CaMgCu₂As₂ in P4/nmm was studied in a calculation of effective masses (r2SCAN on HSE06's structure, without spin-orbit coupling), where its smallest principal effective mass of holes equals 0.16 m0, its m_h* along the heaviest direction equals 0.88 m0, its hole DOS mass equals 0.58 m0, its splitting between the top two valence bands at the VBM equals 0.00 eV and its minimum energy spacing between the highest and second-highest valence bands near the band edge equals 0.00 eV.